Computed values

amorphous InGaZnO_x (In/Ga/Zn molar ratio 10/1/1), Ga atom (bonded to 5 O at 1.89 to 2.00 Å), quenched sample no. 6, free of defects / HSE06 on r2SCAN geometries (remark: such values missed their lab check; a learned potential made the glass) / NQCC C_Q for Ga-71 24.2 MHz
reaction SiH2Cl2* → SiH2Cl* + Cl* on Si-terminated CoSi2(111) precovered with 1.3 iPr-amd per nm², 1.49 nm² cell, iPr-amd: N,N'-diisopropylacetamidinate / RPBE//rev-vdW-DF2 (remark: not checked against measurements) / reaction energy E_rxn, non-interacting separate adsorbates 0.19 eV
α-Al2O3 in R-3c, interstitial Pt, net spin 0 μB at charge 0 and 1 μB at charge -1, in a metastable form at charge 0 / DD-r2SCAN (remark: one charge is never the lowest (negative U)) / (0/−) level relative to the valence band maximum 7.63 eV / (0/−) level's depth below the conduction band minimum 2.52 eV
Al3InP4 in P-43m, No. 215, substitutional Ge on the In site, ordered phase of the alloy / HSE06 (remark: this method missed its lab check on levels) / luminescence band width at 300 K for capture of a hole by the defect with charge 0 0.28 eV
NO(ads) on Ru(0001) (1.9 CH3C5H4/nm² preadsorbed), simulation cell of 1.59 nm² in the surface plane / r2SCAN+rVV10//rev-vdW-DF2 (remark: the same calculation in rev-vdW-DF2 missed its lab check on clean surfaces; the clean surface's cell may differ in width) / change in adsorbate binding energy from the clean surface (positive = weakened, negative = strengthened) -0.15 eV
ZrHfO4 in Pc, No. 7, substitutional Ag on the Hf site, polar orthorhombic phase, Hf and Zr in alternate (001) planes, charge +1, spin 1, about C1 symmetry, nucleus: O with 2 Zr at 2.10 to 2.11 Å, 1 O at 2.19 Å and 1 Hf at 2.67 Å, 4.67 Å from the atom with the most spin / PBEsol on HSE06 geometries (remark: a lower, rearranged state exists) / isotropic ¹⁷O hyperfine constant A_iso -13.6 MHz / A_dip(¹⁷O) (A∥ = A_iso + 2A_dip) -37.1 MHz / ¹⁷O CQ -7.74 MHz / spin-up minus spin-down electron count in the atom's Voronoi cell 0.474 electrons
otherwise clean AlN(10-10), reaction Ga(CH3)3(g) + NH2* → NH(Ga(CH3)2)* + CH4(g) (exchange with a surface group; the two bonds swap partners) at a surface Al atom, a neighbouring N bears H, 1.23 nm² cell / ωB97M-V//r2SCAN+rVV10 (remark: not checked against measurements; the reference surface relaxed to a lower form; the surface rearranged as it relaxed) / pre-reaction adsorption energy, negative when bound -1.84 eV
c-BN, substitutional Cr on the B site, charge -1, spin 2, about Cs symmetry, nucleus: N with 3 B at 1.49 to 1.51 Å and 1 Cr at 1.86 Å, 1.86 Å from the atom with the most spin, mean of 2 alike / PBEsol on HSE06 geometries / ¹⁴N Fermi contact hyperfine constant -1.85 MHz / dipolar hyperfine coupling T of ¹⁴N (A∥ = A_iso + 2T) 0.61 MHz / ¹⁴N nuclear quadrupole coupling constant -2.28 MHz / spin-up minus spin-down electron count in the atom's Voronoi cell 0.076 electrons
Si(100)-(2×1), with one H on each dimer atom, gain peak (mostly the symmetric C-H stretch of CH3 bonded to C) in the infrared difference spectrum (after less before, reacting groups only, field normal to the surface, 20 cm-1 line width) of the step Si-H* + Ru(EtCp)(dmpd) → Si-Ru(EtCp)* + Hdmpd (dmpd = 2,4-dimethylpentadienyl), 1.2 nm² cell / r2SCAN+rVV10 (remark: the product may have lower forms) / ν̃_harm 3015 cm⁻¹
hydroxylated (001) face of monoclinic-phase HfO2 bearing 7.6 bridging OH groups per square nanometer, surface Hf atom (bonded to 6 O, and to 2 F of the adsorbate; 1.3 Å below the adsorbate-free surface's top heavy atom) beside reacted XeF2 (split into Xe (with no bond to the surface) and 2 × F (on Hf)), surface coverage 0.95 nm⁻² / HSE06 ΔSCF on r2SCAN+rVV10 geometries (remark: its lab check passed, but had no case like this; its calibration, in a metal, may not carry over; other products may be lower; less sure for a transition metal in a compound) / Hf 4f7/2 binding energy (referenced to the vacuum level of the adsorbate-free surface, calibrated to one measured line) 21.88 eV
α-cristobalite SiO2(101) surface with 4.9 OCH3 groups per nm², etch step (*O)3Si(OCH3) + HF(g) + H2O(g) → (*O)2SiF(OCH3) + *OH + H2O(g) (HF breaking the Si-O back bond, with H2O as the proton's relay), periodic slab with a lateral area of 1.63 nm² / transition-state theory on rev-vdW-DF2//r2SCAN+rVV10 (remark: r2SCAN+rVV10 missed its lab check on barriers; the products lie above the transition state) / log10 of the forward rate constant (s⁻¹) at 25 °C, starting from the adsorbed reactant -9.8 / log10 of the forward rate constant (s⁻¹) at 250 °C, starting from the adsorbed reactant -0.8 / log10 of the forward rate constant (s⁻¹) at 600 °C, starting from the adsorbed reactant 4.0
Ti in P63/mmc, Mg on Ti's site at the top of the slip by 1/3[-12-10] on (10-10) / r2SCAN (remark: this method probably overstates the magnetism) / nearest-neighbour distance of Mg at the site closest to the fault plane 2.783 angstrom / Mg nearest-neighbour distance far from the fault plane 2.903 angstrom
pre-reaction complex of the gas-phase ligand exchange NbBr5 + SiH(CH3)3 → NbHBr4 + SiBr(CH3)3, multiplicity = 1 / PW6B95-D3(BJ)//ωB97X-D3(BJ) (remark: not checked against measurements) / enthalpy minus the summed enthalpies of the isolated reactants, all at 298 K -51.6 kJ/mol
amorphous In-Ga oxide (In:Ga = 3:1), O atom (bonded to 2 In and 2 Ga at 1.88 to 2.38 Å), defect-free, quenched sample 7 / r2SCAN (remark: such values missed their lab check; a learned potential made the glass) / C_Q(¹⁷O) 1.76 MHz / electric-field-gradient (EFG) asymmetry η 0.58
reaction Ni(dmap)* → Ni* + dmap* on Al/Ni-terminated NiAl(110) precovered with 5.3 Al(CH3) per nm², 0.94 nm² cell, dmap: 1-dimethylamino-2-propoxide / r2SCAN+rVV10//rev-vdW-DF2 (remark: the same calculation in rev-vdW-DF2 missed its lab check on clean surfaces' barriers; an adsorbed state may be short-lived; the saddle has no imaginary mode on a rigid slab; a lower path may have been missed; DFT didn't follow the whole path) / ETS − E(separately adsorbed products) 1.07 eV
Ta in Im-3m, randomly placed Ru atoms on Ta sites, 6.0 per 100 lattice sites, atoms at rest, averaged over directions / LDA + Kubo-Greenwood on PBEsol geometries / residual (zero-temperature) resistivity 10.4 uOhm cm / specific residual resistivity of the defects ρ0/c 1.7 μΩ cm per % of sites
Al2Au in Fm-3m, No. 225, Co diffusion via vacancies, substitutional on the Al site, paired with V_Al / r2SCAN / Bader charge on Co at the saddle point -0.39 e / magnetic moment of Co at the transition state 1.36 Bohr magnetons / transition-state relaxation volume -6.0 Å^3 / shortest Co-Al interatomic distance at the saddle point 2.58 angstrom / shortest Co-Au interatomic distance at the saddle point 2.88 angstrom
bare rutile TiO2(110), ordered monolayer of the phosphonic acid C11H23O3P (R-PO(OH)2 → RPO3H* + H*, R = undec-10-enyl, H* on a surface anion) / optB88-vdW on rev-vdW-DF2 geometries (remark: not checked against measurements; sensitive to the slab's thickness; a small difference, which magnifies errors; at one density or more, protons moved, so the layer isn't quite the equation's product) / differential reaction energy per molecule from 2.61 to 3.49 molecules/nm² (negative = favorable) -2.9 eV
bulk CrF3 in R-3c, etch reaction CrF3(s) + 2 HNMe2(g) → CrF(NMe2)2(g) + 2 HF(g) / HSE06-D3(BJ)//r2SCAN+rVV10 (remark: only r2SCAN+rVV10 has a lab check's verdict) / overall reaction energy, normalized per atom removed 4.21 eV
the gas-phase protolysis WCl3F2 + HF → WCl2F3 + HCl / CCSD(T)//ωB97X-D3(BJ) (remark: the same calculation in ωB97M-V missed its lab check on activation energies; the saddle lies below the separated products; strong spin-orbit coupling is left out; its basis overbinds saddles with such heavy atoms, so the barrier is probably too low) / activation enthalpy at 298 K relative to the separated reactants on the doublet surface -18.9 kJ/mol
vapor-phase conversion of GaH2(C2H5) and SiH4 into GaH3 and SiH3CH2CH3 by exchange of ligands / transition-state theory with Eckart tunneling on ωB97M-V//ωB97X-D3(BJ) (remark: not checked against measurements) / log10 k_HPL at 100 °C (k in cm³/molecule/s) -30.0 / log10 k_HPL at 200 °C (k in cm³/molecule/s) -26.6 / log10 k_HPL at 300 °C (k in cm³/molecule/s) -24.3 / log10 k_HPL at 400 °C (k in cm³/molecule/s) -22.6
3R-MoS2, substitutional Gd on the Mo site / DD-RSH-CAM / nearest-neighbor Gd-S distance (charge state -1) 2.62 angstrom / Gd displacement from the ideal lattice site, charge state -1 0.01 angstrom / nearest-neighbor Gd-S distance (charge state -2) 2.62 angstrom / Gd displacement from the ideal lattice site, charge state -2 0.01 angstrom / nearest-neighbor Gd-S distance (charge state -3) 2.62 angstrom / Gd displacement from the ideal lattice site, charge state -3 0.02 angstrom
CdSe in F-43m, (100) surface, 18.4 Å slab, relaxed in the 1×1 cell, cut between atomic planes 1.53 Å apart, with Se outermost on one side and Cd on the other, on the side cut with Cd outermost, for the outermost Cd atom / r2SCAN (remark: may depend on the slab's thickness) / outward relaxation relative to the bulk-terminated position -0.92 angstrom / in-plane displacement from the bulk position 1.66 angstrom / QTAIM atomic charge 0.50 e / closest Cd-Se contact 2.774 angstrom / local magnetic moment 0.00 Bohr magnetons
pseudomorphic Mg on clean cubic TaN(100) / r2SCAN+rVV10 (remark: this method missed its lab check on wetting; depends on the slab's thickness, as the crystal is unstable; includes a change of the substrate itself; a soft, vacancy-free slab, unlike the real crystal) / differential formation energy per atom of monolayer 1, unstrained bulk metal reference (wetting if negative) -0.50 eV / energy per atom to add ML 2, referenced to strain-free bulk metal 0.23 eV / Δγ for the first monolayer, bulk-metal reference -0.84 J/m² / mean adatom binding energy in the first ML, gas-phase atom reference (positive = bound) 2.32 eV
bulk solid phase of AlF3 in R-3c, etch reaction AlF3(s) + 2 Htfac(g) → AlF(tfac)2(g) + 2 HF(g) (tfac = trifluoroacetylacetonate) / ωB97M-V//r2SCAN+rVV10 (remark: only r2SCAN+rVV10 has a lab check's verdict) / overall reaction energy, normalized per atom removed 2.10 eV
reactant-side complex (gas-phase ligand exchange, RuCl2(CO)3 + SiH3N(CH3)2 → Ru(N(CH3)2)Cl(CO)3 + SiH3Cl), multiplicity = 1 / PW6B95-D3(BJ)//ωB97X-D3(BJ) (remark: not checked against measurements) / enthalpy minus the summed enthalpies of the isolated reactants, all at 298 K -129.5 kJ/mol
surface reaction SiFI_ads → SiF_ads + I_ads on Ti5Si3(0001), Si/Ti termination / RPBE//rev-vdW-DF2 (remark: the program warned about an electronic state; the barrier may be far too high, as the top wasn't joined to the reactant; no saddle, as the path falls straight to the products) / energy barrier of the proposed pathway from the adsorbed reactant 0.71 eV
amorphous SiOₓ with x = 1.5 (modelled as Si44O66), one triplet O2 molecule, at one cell's lowest site, centred 2.99 Å from the nearest atom of the undisturbed glass, closest contact O to O 2.99 Å / PBE0-D3(BJ) on r2SCAN+rVV10 geometries (remark: not checked against measurements; the glass is a bond-switching model; the search can miss sites where the gas takes an electron or reacts) / ΔE_sol (free gas → dissolved state, negative if exothermic) -0.19 eV
zincblende AlSb, substitutional Sc on the Al site / HSE06 / sole stable charge state 0.00 e
oxidative attack of peroxyacetic acid on the Si-C bond of Si(OH)F2-CH3 (a low-k organosilicate cluster model) in aqueous solution, stepwise oxidation mechanism, 3 additional explicit waters, etchant concentration 1 mol/L / ωB97M-V/SMD//B3LYP-D4 (remark: this method missed its lab check; the change with temperature is unreliable; probably too high, as this functional overestimates saddles with a long O-O bond) / largest free energy barrier at 80 °C measured from the reactants or any preceding minimum 144.2 kJ/mol / log10 of the reaction rate per bond in 1/s from the Eyring equation at 80 °C with 1 M etchant -8.5
Ge(100)-2×1 saturated with one SH and one H per dimer (SH groups aligned on one side of the row), band of the Mo-S stretch of S bonded to Ge and Mo (one mode per cell) at the reacting site after the step S-H* + MoO2Cl2 → S-MoO2Cl* + HCl, lateral cell size 1.3 nm² / rev-vdW-DF2 (remark: the product may have lower forms) / ν̃_harm 436 cm⁻¹
amorphous Ga-Zn oxide (Ga:Zn = 1:2), O atom (bonded to 1 Ga and 3 Zn; 3.66 Å from the defect) at interstitial H (charge +1; as a hydroxyl; nearest metals Zn at 2.2 Å, Ga at 2.5 Å, Zn at 2.5 Å, Zn at 2.9 Å and Ga at 3.0 Å) / r2SCAN (remark: such values missed their lab check; a learned potential made the glass; the sign means little, as η is near 1) / C_Q(¹⁷O) -3.63 MHz / electric-field-gradient (EFG) asymmetry η 0.98